Simulation summary

An O atom (bonded to 1 In, 1 Ga and 2 Zn at 1.94 to 2.17 Å) in low-density a-InGaZnO₄ model with ρ = 5.24 g·cm⁻³ (melt-quench model no. 2, without defects) was studied in HSE06 on r2SCAN geometries (remark: such values missed their lab check; a learned potential made the glass), where its ¹⁷O NMR quadrupolar coupling parameter C_Q equals 1.78 MHz. An O atom (bonded to 2 In and 2 Zn; 3.19 Å from the defect) at interstitial H (charge +1; as a hydroxyl; nearest metals In at 2.3 Å, Zn at 2.5 Å, In at 2.6 Å, In at 2.6 Å and In at 2.9 Å) in In-Zn-O in the amorphous phase (In:Zn at. ratio 1:1) was studied in r²SCAN (remark: such values missed their lab check; a learned potential made the glass), where its ¹⁷O NMR quadrupolar coupling parameter C_Q equals 1.11 MHz and its quadrupolar asymmetry equals 0.86. Within r2SCAN with semicore states, an O atom (bonded to 1 In, 1 Ga and 1 Zn at 1.84 to 2.05 Å) (the lower in coupling of 2 such) in amorphous InGaZnO_x (In/Ga/Zn molar ratio 2/2/1) (melt-quench model no. 6, without defects) (remark: such values missed their lab check; a learned potential made the glass) is found to have a ¹⁷O NMR quadrupolar coupling parameter C_Q of 5.27 MHz. Within LAK on r2SCAN geometries, an O atom (bonded to 1 Ga and 2 Zn; 3.71 Å from the defect) at interstitial H (charge +1; as a hydroxyl; nearest metals Ga at 2.5 Å, In at 2.6 Å, Zn at 2.7 Å, Ga at 2.9 Å and Ga at 3.3 Å) in amorphous InGaZnO_x (In/Ga/Zn molar ratio 1/3/2) (remark: such values missed their lab check; a learned potential made the glass) is found to have a ¹⁷O NMR quadrupolar coupling parameter C_Q of 4.71 MHz. Within LAK on r2SCAN geometries, an O atom (bonded to 2 In and 1 Ga; 2.87 Å from the defect) at an O vacancy holding one H (charge +1; as H on metal; the missing O was bonded to 1 In and 2 Ga; nearest metals Ga at 1.7 Å, In at 2.2 Å, Ga at 2.8 Å, In at 3.4 Å and Ga at 3.6 Å) in amorphous In-Ga oxide (In:Ga = 1:1) (remark: such values missed their lab check; a learned potential made the glass; includes a lasting rearrangement of the glass) is found to have a ¹⁷O NMR quadrupolar coupling parameter C_Q of 4.94 MHz. Within HSE06 on r2SCAN geometries, an O atom (bonded to 2 In, 1 Ga and 1 Zn; to 2 In and 1 Zn without the defect; 2.73 Å from the defect) at an O vacancy holding one H (charge +1; as H on metal; the missing O was bonded to 1 In, 1 Ga and 1 Zn; nearest metals Ga at 2.0 Å, Zn at 2.0 Å, In at 2.2 Å, In at 3.2 Å and In at 3.3 Å) in amorphous InGaZnO_x (In/Ga/Zn molar ratio 4/2/3) (remark: such values missed their lab check; a learned potential made the glass; includes a lasting rearrangement of the glass) is found to have a ¹⁷O NMR quadrupolar coupling parameter C_Q of 3.62 MHz. An O atom (bonded to 2 In and 2 Ga at 1.91 to 2.42 Å) in In-Ga-O in the amorphous phase (In:Ga at. ratio 3:1) (melt-quench model no. 3, without defects) was studied in LAK on r2SCAN geometries (remark: such values missed their lab check; a learned potential made the glass), where its ¹⁷O NMR quadrupolar coupling parameter C_Q equals -3.11 MHz. An O atom (bonded to 3 In and 1 Ga; 2.62 Å from the defect) at an O vacancy (charge +2; the missing O was bonded to 4 In; nearest metals In at 2.1 Å, In at 2.2 Å, In at 2.6 Å, In at 2.9 Å and In at 3.5 Å) in amorphous In-Ga-Zn oxide (In:Ga:Zn = 2:1:1) was studied in r²SCAN (remark: such values missed their lab check; a learned potential made the glass), where its ¹⁷O NMR quadrupolar coupling parameter C_Q equals -2.15 MHz and its quadrupolar asymmetry equals 0.76.